Simulation summary

Crystal  Symmetry  Case  Functional  Remark  Result
HfTiGe$_2$  Pmma, no. 51  +1% biaxial strain in the (001) plane  DFT-PBEsol  -  N(E) within ~0.2 eV of E$_F$ 0.503 states/eV per atom; E$_{strain}$ 2.138 meV per atom; mean in-plane normal stress in the tension-positive convention 2.123 GPa
ReSTe  R3m, no. 160  -  PBE+D3(BJ)  -  N(E) within ~0.2 eV of E$_F$ 0.740 states/eV per atom; mean Fermi velocity ⟨v$_F$⟩ 3.250 10⁵ m/s
SrWO$_2$Se  P4/mmm, no. 123  -  DFT-PBEsol  -  N(E) within ~0.2 eV of E$_F$ 0.546 states/eV per atom
rock-salt HfN  Fm$\bar{3}$m, no. 225  -  DFT (r2SCAN)  -  N(E) within ~0.2 eV of E$_F$ 0.289 states/eV per atom; mean Fermi velocity ⟨v$_F$⟩ 11.37 10⁵ m/s
Ga$_4$P$_3$Bi  P$\bar{4}$m2, no. 115  -  DFT-PBE  doubtful  N(E) within ~0.2 eV of E$_F$ 0.031 states/eV per atom
HgMnTe$_2$  P$\bar{4}$m2, no. 115  -  WC  not the ground state; doubtful  N(E) within ~0.2 eV of E$_F$ 0.110 states/eV per atom; DOS spin polarization near E$_F$ 8.21 %
YLi2B2C  I4/mmm  -  PW91  -  N(E) within ~0.2 eV of E$_F$ 0.323 states/eV per atom
PtMoS$_4$  P2/m, no. 10  at 1 GPa  rev-vdW-DF2  -  N(E) within ~0.2 eV of E$_F$ 0.560 states/eV per atom
NbVC  P3m1, no. 156  +4.5% biaxial strain in the (11-20) plane  DFT (r2SCAN)  -  N(E) within ~0.2 eV of E$_F$ 0.387 states/eV per atom
MoCoAl$_2$  P4/mmm, no. 123  -  WC  doubtful: the average over energy may be far from the value at the Fermi level itself, and can even change the other way  N(E) within ~0.2 eV of E$_F$ 0.609 states/eV per atom
TaNbCN  R3m  +2% biaxial strain in the (10-10) plane  DFT (r2SCAN)  -  N(E) within ~0.2 eV of E$_F$ 0.271 states/eV per atom; mean Fermi velocity ⟨v$_F$⟩ 8.105 10⁵ m/s
Ag5CuSn2  Pmm2  -  DFT-PBE  -  N(E) within ~0.2 eV of E$_F$ 0.262 states/eV per atom
TiNbN$_2$  P4/mmm, no. 123  -1.6% uniaxial strain along [001]  DFT-PBE  doubtful: the k-mesh, or the interpolation on it, may be too coarse  N(E) within ~0.2 eV of E$_F$ 0.475 states/eV per atom; mean Fermi velocity ⟨v$_F$⟩ 7.502 10⁵ m/s
Pt2PdNiGe4  Pm  at 6 GPa  DFT-PBEsol  -  N(E) within ~0.2 eV of E$_F$ 0.295 states/eV per atom
Ag$_2$NiSn  Pmm2, no. 25  +4.5% biaxial strain in the (001) plane  DFT-PBE  -  N(E) within ~0.2 eV of E$_F$ 0.484 states/eV per atom; E$_{strain}$ 19.27 meV per atom; mean in-plane normal stress in the tension-positive convention 3.794 GPa
ThAs2  P4/nmm  -  BLYP  -  N(E) within ~0.2 eV of E$_F$ 0.367 states/eV per atom